We ran PBEsol on HSE06 geometries on Mg on C's site in C (Fd-3m) (charge +1, spin 3/2, about Td symmetry, nucleus: C with 4 C at 1.52 to 1.54 Å, 3.69 Å from the atom with the most spin, mean of 12 alike) and found that its isotropic ¹³C hyperfine coupling a is 1.70 MHz, its axial ¹³C hyperfine coupling b (A∥ = a + 2b) is 0.60 MHz and its net spin on the atom (in its Voronoi cell) is 0.011 electrons.
When the reaction O(surface) + F2(g) → 2 F(surface) + 1/2 O2(g) on F-substituted a-Al2O3 (initially bare, 9.9 O nm⁻² replaced, 2 F for each) (in-plane supercell area: 1.11 nm2) is calculated with HSE06//r²SCAN+rVV10 (remark: not checked against measurements; a rebuilt layer, which a real surface needn't reach; one patch of a glass that a learned potential made; the slab may be too thin), the mean reaction energy (from zero up to this coverage) is -4.82 eV.
When the splitting of InF(NH2)⁺ in vacuum into neutral InF and the NH2 cation is calculated with ωB97M-V//ωB97X-D3(BJ) (remark: not checked against measurements), the dissociation energy at 0 K is 4.19 eV.
When a substitutional chlorine impurity (Cl_O) in amorphous In-Ga-Zn-O of composition In:Ga:Zn = 4:2:3 (at an O site with original In–O bond lengths of 2.05, 2.10 and 2.11 Å) is calculated with HISS (remark: a learned potential made the glass; not checked against measurements; one site in one model), the reaction energy of filling the O vacancy (negative if favourable) (from ½Cl2, charge 0 when empty and +1 when filled, Fermi level at the conduction band minimum) is -1.20 eV and the reaction energy of filling the O vacancy (negative if favourable) (from ½Cl2, charge +2 when empty and +1 when filled, Fermi level at the conduction band minimum) is -2.52 eV.
We ran B2GP-PLYP-D3(BJ)//ωB97X-D3(BJ) on the ionizing electron collision that splits a free RhS molecule to give S + Rh⁺ + 2e (remark: not checked against measurements; an atom's spin-orbit lowering may be too small) and found that its thermochemical threshold energy at 0 K is 11.12 eV.
When the electron-impact fragmentation of HfI4 gas into the cation HfI3⁺ and the atomic anion I⁻ is calculated with CCSD(T)//ωB97X-D3(BJ) (remark: not checked against measurements), the thermochemical threshold energy at 0 K is 7.99 eV.
We ran one-shot HSE06 on r²SCAN+rVV10 orbitals and geometries on a free-standing (101) slab of tetragonal (P42/nmc) HfO2 with 8 cation layers (orientation given for a 3.6 × 3.6 × 5.2 Å bulk cell, top and bottom each with 4 × (O exchanged for 2 F) per 45 Å²) (remark: not checked against measurements; it may have no barrier to the lower form; only metastable; the k-mesh can miss a band edge) and found that its electron affinity (from the bulk band edge, face with the higher vacuum level) is 2.62 eV and its electron affinity (from the bulk band edge, face with the lower vacuum level) is 2.47 eV.
We ran optB88-vdW//rev-vdW-DF2 on the reaction Al(CH2CHCH2)(N(CH3)2)2* → Al(N(CH3)2)2* + CH2CHCH2* on Al/Ir-terminated IrAl(110) (remark: this method puts whole depositions too far uphill) and found that its reaction energy (each species adsorbed separately) is -0.51 eV.
We ran a mean-field microkinetic model on RPBE//rev-vdW-DF2 (worse than guessing on published processes) on thermal ALD Rh on Rh(111), pulse sequence [RhCl(PF3)2]2 → Zn(C2H5)2 (doses: 10 Pa for 2 s then 100 Pa for 10 s, with 5 s purges) (remark: this model missed its lab check; saturation is unsure, as dense layers rebuild the surface; self-limited growth, with solid C favoured) and found that its net Rh growth per cycle (300 °C) is 3.1 atoms/nm².
When the reaction O-H* + MoCl5 → O-MoCl4* + HCl at a full inhibitor layer of 3-hexyne (bound by hexyne + H* → C6H11*; 2.7 per nm²) on amorphous MoO3 with 4.1 OH/nm² (model of the native oxide on Mo) (1.46 nm² periodic slab model) is calculated with rev-vdW-DF2//r²SCAN+rVV10 (remark: not checked against measurements; one patch of a glass that a learned potential made; the separated products may be too high), the reaction energy (from the separated reactants to the separated products) is 0.40 eV.
We ran harmonic transition-state theory on rev-vdW-DF2 on the reaction SiFCH3* → CH3* + SiF* on Si-terminated tetragonal MoSi2(112) (remark: this method missed its lab check on barriers; the surface itself rearranges) and found that its log10 of the backward rate constant in s⁻¹ (300 °C, per site at unit coverages) is 1.7.
We ran r2SCAN meta-GGA on an O atom (bonded to 1 Ga and 3 Zn; 3.58 Å from the defect) at interstitial H (charge +1; as a hydroxyl; nearest metals Zn at 2.6 Å, Ga at 2.7 Å, In at 2.7 Å, Zn at 2.7 Å and Zn at 2.8 Å) in amorphous InGaZnO4 generated with a cooling rate of 270 K/ps (remark: not checked against measurements; a learned potential made the glass; without the cell's charged background, about 0.2 eV higher per unit of positive charge; with the core hole its sign may differ) and found that its initial-state O 1s binding-energy shift (relative to its element's mean in the defect-free film) is 0.28 eV and its initial-state O 1s binding-energy shift (relative to the same atom without the defect) is 0.17 eV.
When nitrogen substituting for oxygen (N_O) in cubic Sc2O3 (charge -1, atom: Sc with 1 N at 2.07 Å and 5 O at 2.10 to 2.20 Å, 2.1 Å from the defect) is calculated with HSE06 ΔSCF on r²SCAN geometries (remark: such values missed their lab check, which had only other elements), the core-level Sc 2p binding-energy shift (relative to the same site in the perfect crystal) is -1.10 eV and the core-level Sc 2p binding-energy shift (relative to the mean over Sc's sites in the perfect crystal) is -1.13 eV.
We ran binary-encounter-Bethe (BEB) theory on Hartree-Fock orbitals with an ωB97M-V threshold on gaseous WOCl4 (name: tetrachlorooxotungsten) (remark: not checked against measurements; Hartree-Fock's electronic state may differ from DFT's) and found that its peak total electron-impact ionization cross section is 16.1 Å² and its electron energy at the peak of the ionization cross section is 78 eV.
We ran HSE06 on r²SCAN+rVV10 geometries on La-doped 180° (100) domain wall (La on the Hf site) in the polar orthorhombic Pca2_1 phase of Hf0.5Zr0.5O2 (with the tetragonal pattern reversed and the polar layers in register, cations ordered in planes that alternate along c, charge -1, defect at (0, 0, 0) of the non-polar parent's cell, one defect per 51 Å² of wall) (remark: not checked against measurements; the wall slides freely from some places; uncorrected for its images' field, which can attract the wall) and found that its binding energy to the wall (positive if they attract) is 0.378 eV.
We ran r²SCAN ΔSCF on HSE06 geometries on a Si atom (bonded to 1 O at 1.70 Å and 2 Si at 2.42 to 2.43 Å; 0.0 Å from the defect's centre; 0.1 Å into the Si from the Si/SiO2 interface at the channel's lower face) at a Si dangling bond (backed by two Si and one O) (charge -1; 0.1 Å into the Si from the Si/SiO2 interface at the channel's lower face) in a stack of Si(001)/SiO2/HfO2 stack (remark: atoms' shifts narrowly missed their lab check; one small model of the interface; the frozen core made Si's shifts 12% too large in test molecules) and found that its core-level Si 2p binding-energy shift (relative to the same atom without the defect) is -1.61 eV.